First-principles data

the reaction Ni(CO)4* → Ni(CO)3* + CO* on Ni/Si-terminated NiSi(111) precovered with 2.6 N(CH3)2 per nm², 1.16 nm² cell by optB88-vdW//rev-vdW-DF2 (remark: the same calculation in rev-vdW-DF2 missed its lab check on clean surfaces' barriers; the layer rearranges into a higher form than its reference, and a lower one may exist) => activation barrier from the adsorbed reactant 0.40 eV
cubic Y2O3 (Ia-3), Hf on Y's site next to Si on Y's site, charge -1, C1 symmetry, atom: the defect's Si, with 2 O as neighbours by r2SCAN => bond angle O-Si-O 109 degrees